First-principles data

tetragonal SnGeSe₄ (space group P4₁22); r²SCAN; formation enthalpy -0.27 eV/atom
Ga2SeS (space group R3m); r²SCAN; formation enthalpy -0.72 eV/atom
hexagonal LiVS₂ (space group P6₃/mmc); r²SCAN; formation enthalpy -1.31 eV/atom
tetragonal HfTa₄As₅ (space group I4₁); r²SCAN+rVV10; formation enthalpy -0.73 eV/atom
NF3 (space group P213); r²SCAN+rVV10; formation enthalpy -0.56 eV/atom
orthorhombic BiCuO₂ (space group Pbca); r²SCAN+U; formation enthalpy -0.99 eV/atom
triclinic InGa₇O₁₂ (space group P1̄); HSE06; formation enthalpy -1.91 eV/atom
bcc W; r²SCAN; formation enthalpy 0.00 eV/atom
tetragonal Lu₂ScAl₅O₁₂ (space group I4₁/acd); r²SCAN; formation enthalpy -3.53 eV/atom
monoclinic LaY(BO₃)₂ (space group P2₁/c); r²SCAN; formation enthalpy -3.33 eV/atom
tetragonal Ba₆Sn₂NBr (space group I4/m); r²SCAN; formation enthalpy -1.00 eV/atom
orthorhombic GaTeI (space group Pmn2₁); HSE06+D3; formation enthalpy -0.48 eV/atom
tetragonal LiNiPdSb (space group P4/nmm); r²SCAN; formation enthalpy -0.44 eV/atom
olivine Mg₂SiO₄; r²SCAN+rVV10; formation enthalpy -3.14 eV/atom; vs observed: formation enthalpy = -3.2189 eV/atom (298 K)
Pb2Se11 (space group P21212); r²SCAN+rVV10; formation enthalpy -0.18 eV/atom
rhombohedral Rb₂HTeI (space group R3m); r²SCAN+rVV10; formation enthalpy -1.05 eV/atom
B6Sb (space group R-3m); r²SCAN+rVV10; formation enthalpy 0.00 eV/atom
cubic CuCdAl₃Sb₄ (space group P4̄3m); r²SCAN+rVV10; formation enthalpy -0.06 eV/atom
orthorhombic Na₂PbNiO₄ (space group I2₁2₁2₁); r²SCAN+U; formation enthalpy -1.46 eV/atom
Pt3Ge2Sb (space group Cmcm); r²SCAN+rVV10; formation enthalpy -0.41 eV/atom
L12 Fe3Ga (space group Pm-3m); r²SCAN; formation enthalpy -0.13 eV/atom
Sr7LaO8 (space group Fm-3m); r²SCAN+rVV10; formation enthalpy -3.03 eV/atom
CdMn5Al4As4Se6 (space group R3m); r²SCAN; formation enthalpy -0.78 eV/atom
orthorhombic Hg₃TaW₂S₆ (space group Pmc2₁); r²SCAN+rVV10; formation enthalpy -0.78 eV/atom
triclinic Ba₂Ta₅Nb₁₀O₃₂ (space group P1); r²SCAN; formation enthalpy -2.96 eV/atom
tetragonal CaCeP₂ (space group I4₁/amd); r²SCAN; formation enthalpy -1.51 eV/atom
tetragonal LaCu₂O₄ (space group I4₁/a); r²SCAN+U; formation enthalpy -1.87 eV/atom
tetragonal Mo₂As (space group P4/nmm); r²SCAN; formation enthalpy -0.02 eV/atom
trigonal Re₃OsO (space group P3̄m1); r²SCAN; formation enthalpy -0.53 eV/atom
tetragonal ZrSiS (space group P4/nmm); r²SCAN; formation enthalpy -1.36 eV/atom
tetragonal KCu₄Se₃ (space group P4/mmm); r²SCAN; formation enthalpy -0.45 eV/atom
monoclinic Ti₂O₂Te (space group C2); r²SCAN+U; formation enthalpy -2.15 eV/atom